Relaxed structures from a DFT study of the etch step (*As)(*AsCl)(*Cl)2InCl → the surface without it + InCl3(g) (InCl3 leaving; once the site has reacted with 3 Cl2) on bare InAs(110)

They can include metastable forms and reference structures, such as a clean host or a free molecule. Learned potentials proposed many of the starting structures, and made any amorphous part.

A slab (As30Cl2In30), relaxed in r2SCAN+rVV10 with the first 24 atoms held:
62
Lattice="12.9027 0 0 0 12.1648 0 0 0 22.5" pbc="T T F"
As 2.15 1.718 6.001
As 6.451 1.719 6
As 10.752 1.718 6.001
As 2.151 7.801 6
As 6.451 7.801 6
As 10.752 7.801 6
In 0 0.429 6.723
In 4.301 0.43 6.723
In 8.601 0.43 6.723
In 0 6.512 6.723
In 4.301 6.512 6.723
In 8.602 6.512 6.723
In 2.15 3.001 8.326
In 6.451 3 8.326
In 10.753 3.001 8.326
In 2.151 9.083 8.326
In 6.451 9.083 8.326
In 10.752 9.083 8.326
As 0 4.536 8.421
As 4.301 4.535 8.42
As 8.602 4.535 8.42
As 0 10.617 8.421
As 4.301 10.618 8.421
As 8.602 10.618 8.421
As 6.448 1.493 10.499
As 2.142 1.545 10.561
As 10.763 1.538 10.565
In 0.006 6.064 10.575
In 4.295 6.093 10.567
In 8.602 6.094 10.563
As 2.141 7.638 10.566
As 6.449 7.649 10.585
As 10.764 7.628 10.558
In 0.006 12.14 10.583
In 4.27 12.149 10.572
In 8.625 12.149 10.563
In 6.428 3.077 12.594
As 0.027 4.512 12.708
As 8.611 4.528 12.699
As 4.274 4.559 12.725
As 0.015 10.618 12.745
As 8.603 10.579 12.691
As 4.298 10.664 12.724
In 2.173 2.947 12.821
In 10.768 3.006 12.784
In 2.183 9.077 12.814
In 10.776 9.058 12.804
In 6.404 9.079 12.853
In 8.822 0.348 14.396
In 0.013 0.437 14.446
In 0.006 6.499 14.396
In 8.578 6.492 14.411
In 4.304 6.52 14.461
As 6.393 1.384 14.651
In 3.996 0.03 14.85
As 2.137 7.8 15.144
As 10.746 7.768 15.118
As 2.104 1.783 15.186
As 10.792 1.784 15.17
As 6.462 7.805 15.171
Cl 6.555 2.914 16.246
Cl 4.316 10.728 16.695

A slab (As30Cl4In30), relaxed in r2SCAN+rVV10 with the first 24 atoms held:
64
Lattice="12.9027 0 0 0 12.1648 0 0 0 22.5" pbc="T T F"
As 2.15 1.718 6.001
As 6.451 1.719 6
As 10.752 1.718 6.001
As 2.151 7.801 6
As 6.451 7.801 6
As 10.752 7.801 6
In 0 0.429 6.723
In 4.301 0.43 6.723
In 8.601 0.43 6.723
In 0 6.512 6.723
In 4.301 6.512 6.723
In 8.602 6.512 6.723
In 2.15 3.001 8.326
In 6.451 3 8.326
In 10.753 3.001 8.326
In 2.151 9.083 8.326
In 6.451 9.083 8.326
In 10.752 9.083 8.326
As 0 4.536 8.421
As 4.301 4.535 8.42
As 8.602 4.535 8.42
As 0 10.617 8.421
As 4.301 10.618 8.421
As 8.602 10.618 8.421
As 2.137 1.538 10.548
As 6.45 1.478 10.498
As 10.789 1.524 10.546
In 8.624 6.1 10.546
As 6.443 7.62 10.55
In -0.001 6.074 10.578
In 4.265 6.095 10.556
As 10.764 7.649 10.579
As 2.135 7.656 10.589
In 0.017 12.12 10.583
In 4.262 12.137 10.598
In 8.641 12.146 10.58
In 6.417 3.02 12.622
As 8.646 4.424 12.596
As 4.241 4.492 12.662
As 0.02 4.551 12.73
In 6.41 9.195 12.684
In 2.1 2.882 12.835
In 10.836 2.919 12.804
In 2.145 9.124 12.836
In 10.837 9.101 12.827
As 8.639 10.612 12.75
As 0.024 10.701 12.765
As 4.276 10.713 12.808
In 8.958 6.283 14.338
In 4.025 6.361 14.438
In 8.828 0.392 14.482
In 0.038 6.523 14.454
As 6.522 7.352 14.637
As 6.369 1.386 14.714
In 12.891 0.202 14.865
In 3.923 0.108 14.961
As 2.033 1.841 15.209
As 10.805 1.821 15.199
As 10.797 7.834 15.202
As 2.128 7.888 15.236
Cl 6.549 3 16.223
Cl 6.747 8.608 16.413
Cl 12.781 10.587 16.486
Cl 4.134 10.846 16.832

A slab (As30Cl4In30), relaxed in r2SCAN+rVV10 with the first 24 atoms held:
64
Lattice="12.9027 0 0 0 12.1648 0 0 0 22.5" pbc="T T F"
As 2.15 1.718 6.001
As 6.451 1.719 6
As 10.752 1.718 6.001
As 2.151 7.801 6
As 6.451 7.801 6
As 10.752 7.801 6
In 0 0.429 6.723
In 4.301 0.43 6.723
In 8.601 0.43 6.723
In 0 6.512 6.723
In 4.301 6.512 6.723
In 8.602 6.512 6.723
In 2.15 3.001 8.326
In 6.451 3 8.326
In 10.753 3.001 8.326
In 2.151 9.083 8.326
In 6.451 9.083 8.326
In 10.752 9.083 8.326
As 0 4.536 8.421
As 4.301 4.535 8.42
As 8.602 4.535 8.42
As 0 10.617 8.421
As 4.301 10.618 8.421
As 8.602 10.618 8.421
As 2.103 1.49 10.501
In 4.355 6.131 10.524
In 8.633 6.13 10.529
In 12.854 6.101 10.543
As 2.139 7.585 10.529
As 6.444 1.506 10.6
As 10.762 1.509 10.551
As 6.488 7.699 10.595
As 10.748 7.708 10.609
In 8.609 12.131 10.605
In 12.866 12.085 10.602
In 4.269 12.157 10.574
As 8.686 4.435 12.514
As 4.406 4.453 12.544
In 2.202 3.017 12.629
As 0.036 4.539 12.643
As 4.156 10.576 12.679
In 10.86 2.93 12.794
In 2.053 8.983 12.77
In 6.433 9.26 12.79
As 12.888 10.638 12.795
In 6.555 2.91 12.87
In 10.721 9.084 12.93
As 8.617 10.745 12.882
In 4.01 6.26 14.32
In 12.862 6.425 14.428
In 8.834 6.016 14.547
In 0.225 0.388 14.634
In 8.86 0.596 14.586
As 6.452 7.324 14.624
In 3.554 12.093 14.71
As 2.222 2.075 15.031
As 11.024 1.816 15.215
As 2.103 7.728 15.156
As 10.719 7.687 15.212
As 6.825 2.054 15.457
Cl 5.762 11.853 15.831
Cl 8.174 4.13 16.147
Cl 1.726 10.939 16.175
Cl 6.449 8.391 16.545

A slab (As30Cl4In30), relaxed in r2SCAN+rVV10 with the first 24 atoms held:
64
Lattice="12.9027 0 0 0 12.1648 0 0 0 25" pbc="T T F"
As 2.15 1.718 6.001
As 6.451 1.719 6
As 10.752 1.718 6.001
As 2.151 7.801 6
As 6.451 7.801 6
As 10.752 7.801 6
In 0 0.429 6.724
In 4.301 0.43 6.723
In 8.601 0.43 6.723
In 0 6.512 6.723
In 4.301 6.512 6.723
In 8.602 6.512 6.723
In 2.15 3.001 8.326
In 6.451 3 8.326
In 10.753 3.001 8.326
In 2.151 9.083 8.326
In 6.451 9.083 8.326
In 10.752 9.083 8.326
As 0 4.536 8.421
As 4.301 4.535 8.42
As 8.602 4.535 8.42
As 0 10.617 8.421
As 4.301 10.618 8.421
As 8.602 10.618 8.421
As 2.103 1.488 10.499
As 10.762 1.505 10.548
In 4.355 6.134 10.522
In 8.629 6.133 10.526
In 12.856 6.098 10.546
As 2.139 7.587 10.53
As 6.445 1.504 10.597
As 6.486 7.702 10.597
As 10.749 7.707 10.608
In 8.609 12.128 10.609
In 12.867 12.082 10.603
In 4.269 12.155 10.575
As 8.689 4.433 12.507
As 4.403 4.453 12.54
In 2.202 3.011 12.63
As 0.039 4.537 12.643
As 4.159 10.579 12.685
In 10.862 2.926 12.789
In 2.057 8.986 12.773
In 6.431 9.256 12.796
As 12.889 10.635 12.794
In 6.553 2.916 12.863
In 10.722 9.084 12.927
As 8.615 10.741 12.886
In 4.003 6.25 14.322
In 12.86 6.425 14.426
In 8.833 6.015 14.536
In 0.222 0.384 14.633
In 8.858 0.599 14.583
As 6.449 7.316 14.625
In 3.556 12.093 14.717
As 2.219 2.073 15.033
As 11.023 1.816 15.21
As 2.101 7.726 15.157
As 10.715 7.684 15.21
As 6.829 2.066 15.45
Cl 5.751 11.856 15.853
Cl 8.176 4.115 16.139
Cl 1.71 10.94 16.175
Cl 6.448 8.386 16.546

A slab (As30Cl6In30), relaxed in r2SCAN+rVV10 with the first 24 atoms held:
66
Lattice="12.9027 0 0 0 12.1648 0 0 0 25" pbc="T T F"
As 2.15 1.718 6.001
As 6.451 1.719 6
As 10.752 1.718 6.001
As 2.151 7.801 6
As 6.451 7.801 6
As 10.752 7.801 6
In 0 0.429 6.724
In 4.301 0.43 6.723
In 8.601 0.43 6.723
In 0 6.512 6.723
In 4.301 6.512 6.723
In 8.602 6.512 6.723
In 2.15 3.001 8.326
In 6.451 3 8.326
In 10.753 3.001 8.326
In 2.151 9.083 8.326
In 6.451 9.083 8.326
In 10.752 9.083 8.326
As 0 4.536 8.421
As 4.301 4.535 8.42
As 8.602 4.535 8.42
As 0 10.617 8.421
As 4.301 10.618 8.421
As 8.602 10.618 8.421
As 2.113 1.469 10.488
As 10.758 1.51 10.529
In 8.626 6.149 10.505
As 2.143 7.585 10.527
As 6.443 1.513 10.602
In 4.337 6.102 10.555
In 12.868 6.093 10.555
As 6.472 7.687 10.592
As 10.753 7.695 10.601
In 4.289 12.145 10.601
In 8.609 12.127 10.608
In 12.857 12.095 10.586
As 8.674 4.448 12.463
In 2.184 3.061 12.554
In 10.853 2.956 12.74
As 4.373 4.48 12.651
As 0.034 4.563 12.694
As 4.176 10.545 12.706
As 12.879 10.603 12.723
In 2.053 8.972 12.772
In 6.468 9.258 12.779
In 6.551 2.936 12.858
In 10.719 9.068 12.924
As 8.648 10.771 12.884
In 3.966 6.34 14.4
In 8.827 6.026 14.489
In 12.832 6.471 14.482
In 8.906 0.674 14.568
As 6.446 7.326 14.619
As 2.172 1.43 14.659
In 12.728 0.063 14.797
In 3.881 11.635 15.063
As 11.028 1.968 15.172
As 10.661 7.705 15.225
As 2.042 7.82 15.203
As 6.895 2.156 15.427
Cl 6.244 11.739 15.711
Cl 8.115 4.181 16.132
Cl 2.193 2.905 16.299
Cl 12.43 10.586 16.505
Cl 6.502 8.349 16.555
Cl 3.137 10.583 17.023

A slab (As30Cl6In30), relaxed in r2SCAN+rVV10 with the first 24 atoms held:
66
Lattice="12.9027 0 0 0 12.1648 0 0 0 25" pbc="T T F"
As 2.15 1.718 6.001
As 6.451 1.719 6
As 10.752 1.718 6.001
As 2.151 7.801 6
As 6.451 7.801 6
As 10.752 7.801 6
In 0 0.429 6.724
In 4.301 0.43 6.723
In 8.601 0.43 6.723
In 0 6.512 6.723
In 4.301 6.512 6.723
In 8.602 6.512 6.723
In 2.15 3.001 8.326
In 6.451 3 8.326
In 10.753 3.001 8.326
In 2.151 9.083 8.326
In 6.451 9.083 8.326
In 10.752 9.083 8.326
As 0 4.536 8.421
As 4.301 4.535 8.42
As 8.602 4.535 8.42
As 0 10.617 8.421
As 4.301 10.618 8.421
As 8.602 10.618 8.421
As 2.136 1.453 10.479
In 4.35 6.127 10.527
In 8.648 6.17 10.489
As 2.109 7.522 10.479
As 6.445 1.532 10.608
As 10.748 1.522 10.563
In 12.826 6.057 10.562
As 6.477 7.695 10.576
As 10.76 7.705 10.577
In 8.588 12.129 10.62
In 12.85 12.108 10.576
In 4.296 12.093 10.688
In 2.283 3.15 12.452
As 8.871 4.618 12.538
As 4.488 4.52 12.606
In 6.763 3.12 12.742
As 0.082 4.56 12.716
In 1.963 8.844 12.732
As 12.82 10.526 12.655
In 10.903 2.93 12.813
In 6.376 9.216 12.781
As 4.017 10.428 12.799
In 10.64 9.048 12.893
As 8.563 10.735 12.895
Cl 5.639 0.48 14.132
In 4.081 6.311 14.41
As 2.146 1.531 14.501
In 12.888 6.459 14.514
In 12.804 0.13 14.57
In 8.869 0.641 14.56
In 8.927 6.045 14.712
As 6.53 7.329 14.664
As 11.016 1.837 15.246
As 6.851 2.165 15.212
As 2.132 7.765 15.195
As 10.774 7.793 15.237
In 3.467 11.517 15.218
Cl 1.91 2.919 16.203
Cl 8.504 4.275 16.344
Cl 1.044 10.852 16.294
Cl 6.495 8.61 16.443
Cl 4.516 11.319 17.293

A slab (As30Cl6In30), relaxed in r2SCAN+rVV10 with the first 24 atoms held:
66
Lattice="12.9027 0 0 0 12.1648 0 0 0 25" pbc="T T F"
As 2.15 1.718 6.001
As 6.451 1.719 6
As 10.752 1.718 6.001
As 2.151 7.801 6
As 6.451 7.801 6
As 10.752 7.801 6
In 0 0.429 6.724
In 4.301 0.43 6.723
In 8.601 0.43 6.723
In 0 6.512 6.723
In 4.301 6.512 6.723
In 8.602 6.512 6.723
In 2.15 3.001 8.326
In 6.451 3 8.326
In 10.753 3.001 8.326
In 2.151 9.083 8.326
In 6.451 9.083 8.326
In 10.752 9.083 8.326
As 0 4.536 8.421
As 4.301 4.535 8.42
As 8.602 4.535 8.42
As 0 10.617 8.421
As 4.301 10.618 8.421
As 8.602 10.618 8.421
As 2.126 1.471 10.486
As 10.752 1.526 10.544
In 4.377 6.129 10.533
In 8.613 6.133 10.526
As 2.145 7.55 10.495
As 6.434 1.501 10.6
In 12.866 6.071 10.563
As 6.483 7.726 10.603
As 10.75 7.667 10.579
In 8.604 12.129 10.606
In 12.849 12.113 10.564
In 4.279 12.111 10.659
In 2.293 3.148 12.477
As 8.71 4.48 12.527
As 4.483 4.537 12.636
As 12.85 10.551 12.641
As 0.087 4.558 12.714
In 2.051 8.941 12.714
In 10.875 2.975 12.762
In 6.381 9.286 12.811
In 6.606 2.91 12.858
In 10.684 9.047 12.874
As 4.072 10.589 12.868
As 8.613 10.74 12.862
In 4.085 6.36 14.427
In 0.011 0.227 14.495
In 8.972 0.634 14.51
In 0.001 6.49 14.478
As 2.364 1.507 14.568
In 8.916 6.012 14.605
As 6.557 7.355 14.637
As 11.086 1.898 15.18
As 2.128 7.821 15.17
As 10.75 7.753 15.196
As 6.912 2.026 15.375
In 3.453 11.382 15.404
Cl 6.037 11.988 15.361
Cl 1.973 2.952 16.204
Cl 8.376 4.287 16.267
Cl 0.84 10.887 16.283
Cl 6.731 8.498 16.495
Cl 3.94 10.414 17.479

A slab (As30Cl3In29), relaxed in r2SCAN+rVV10 with the first 24 atoms held:
62
Lattice="12.9027 0 0 0 12.1648 0 0 0 25" pbc="T T F"
As 2.15 1.718 6.001
As 6.451 1.719 6
As 10.752 1.718 6.001
As 2.151 7.801 6
As 6.451 7.801 6
As 10.752 7.801 6
In 0 0.429 6.724
In 4.301 0.43 6.723
In 8.601 0.43 6.723
In 0 6.512 6.723
In 4.301 6.512 6.723
In 8.602 6.512 6.723
In 2.15 3.001 8.326
In 6.451 3 8.326
In 10.753 3.001 8.326
In 2.151 9.083 8.326
In 6.451 9.083 8.326
In 10.752 9.083 8.326
As 0 4.536 8.421
As 4.301 4.535 8.42
As 8.602 4.535 8.42
As 0 10.617 8.421
As 4.301 10.618 8.421
As 8.602 10.618 8.421
As 2.162 1.487 10.529
As 6.506 1.501 10.469
As 6.405 7.551 10.477
As 10.782 1.546 10.566
In 8.569 6.014 10.614
In 0.01 6.133 10.561
In 4.21 6.066 10.584
As 10.718 7.598 10.56
In 0.006 12.118 10.597
In 8.674 12.129 10.565
In 4.357 12.156 10.567
As 2.167 7.771 10.688
In 6.505 9.168 12.528
As 12.75 4.519 12.629
As 8.744 10.496 12.641
In 1.96 2.951 12.713
As 4.173 4.432 12.695
As 8.341 4.467 12.741
In 6.234 2.743 12.772
In 10.532 3.01 12.785
As 12.9 10.657 12.812
In 10.857 8.906 12.871
As 4.606 10.973 12.912
In 2.285 9.3 13.015
In 8.221 0.255 14.303
In 12.425 0.524 14.431
As 5.587 0.629 14.437
In 4.112 6.39 14.392
In 0.056 6.334 14.476
As 6.523 7.464 14.583
In 8.845 6.012 14.836
As 1.783 1.734 15.079
As 10.242 1.73 15.129
As 10.827 7.674 15.21
As 2.137 7.795 15.217
Cl 0.912 3.578 16.077
Cl 6.336 8.965 16.197
Cl 8.292 4.576 16.663

A slab (As30Cl3In29), relaxed in r2SCAN+rVV10 with the first 24 atoms held:
62
Lattice="12.9027 0 0 0 12.1648 0 0 0 25" pbc="T T F"
As 2.15 1.718 6.001
As 6.451 1.719 6
As 10.752 1.718 6.001
As 2.15 7.801 6
As 6.451 7.801 6
As 10.752 7.801 6
In 0 0.429 6.724
In 4.301 0.43 6.723
In 8.601 0.43 6.723
In 0 6.512 6.722
In 4.301 6.512 6.723
In 8.602 6.512 6.723
In 2.15 3.001 8.326
In 6.451 3 8.326
In 10.753 3.001 8.326
In 2.151 9.083 8.326
In 6.451 9.083 8.326
In 10.752 9.083 8.326
As 0 4.536 8.421
As 4.301 4.535 8.42
As 8.602 4.535 8.42
As 0 10.617 8.421
As 4.301 10.618 8.421
As 8.602 10.618 8.421
As 2.162 1.49 10.524
As 6.508 1.503 10.468
As 6.406 7.556 10.484
As 10.784 1.548 10.566
In 8.567 6.014 10.612
In 0.012 6.121 10.572
In 4.213 6.067 10.583
As 10.721 7.593 10.553
In 0.008 12.118 10.594
In 8.675 12.129 10.566
In 4.357 12.158 10.565
As 2.167 7.77 10.688
In 6.499 9.174 12.535
As 12.758 4.517 12.65
As 8.74 10.5 12.642
In 1.965 2.94 12.717
As 4.173 4.429 12.691
As 8.346 4.464 12.736
In 6.238 2.742 12.773
In 10.537 3.006 12.788
As 0.001 10.65 12.801
In 10.853 8.912 12.853
As 4.603 10.98 12.914
In 2.291 9.298 13.014
In 8.231 0.263 14.304
In 12.43 0.512 14.419
As 5.594 0.632 14.44
In 4.104 6.38 14.389
In 0.044 6.366 14.47
As 6.516 7.462 14.581
In 8.841 6.014 14.828
As 1.81 1.68 15.06
As 10.256 1.729 15.132
As 10.812 7.692 15.198
As 2.138 7.8 15.219
Cl 0.967 3.518 16.083
Cl 6.328 8.942 16.212
Cl 8.304 4.578 16.66

A slab (As30Cl3In29), relaxed in r2SCAN+rVV10 with the first 24 atoms held:
62
Lattice="12.9027 0 0 0 12.1648 0 0 0 25" pbc="T T F"
As 2.15 1.718 6.001
As 6.451 1.719 6
As 10.752 1.718 6.001
As 2.151 7.801 6
As 6.451 7.801 6
As 10.752 7.801 6
In 0 0.429 6.724
In 4.301 0.43 6.723
In 8.601 0.43 6.723
In 0 6.512 6.723
In 4.301 6.512 6.723
In 8.602 6.512 6.723
In 2.15 3.001 8.326
In 6.451 3 8.326
In 10.753 3.001 8.326
In 2.151 9.083 8.326
In 6.451 9.083 8.326
In 10.752 9.083 8.326
As 0 4.536 8.421
As 4.301 4.535 8.42
As 8.602 4.535 8.42
As 0 10.617 8.421
As 4.301 10.618 8.421
As 8.602 10.618 8.421
As 2.16 1.454 10.476
As 6.422 1.467 10.498
In 4.273 6.116 10.543
In 8.61 6.117 10.537
As 10.765 1.525 10.554
In 0.023 6.102 10.561
As 6.441 7.646 10.556
As 10.766 7.648 10.581
As 2.152 7.693 10.609
In 8.616 12.141 10.585
In 12.892 12.111 10.593
In 4.288 12.024 10.678
As 4.291 4.474 12.63
As 8.576 4.467 12.595
In 6.285 9.313 12.629
In 2.151 2.906 12.652
In 6.429 2.898 12.701
As 0.038 4.517 12.665
In 10.776 3.005 12.758
In 10.758 9.073 12.837
In 2.313 9.216 12.835
As 0.02 10.615 12.783
As 8.603 10.625 12.765
As 4.294 10.95 13.068
In 8.684 0.495 14.412
In 12.847 0.511 14.405
In 3.995 6.3 14.424
In 8.83 6.273 14.404
In 0.044 6.431 14.418
As 6.425 7.44 14.592
As 2.315 1.538 14.926
As 6.362 1.587 15.007
As 10.764 1.847 15.159
As 10.794 7.74 15.178
As 2.106 7.841 15.169
Cl 1.626 3.384 16.057
Cl 7.208 3.394 16.09
Cl 6.468 8.784 16.337
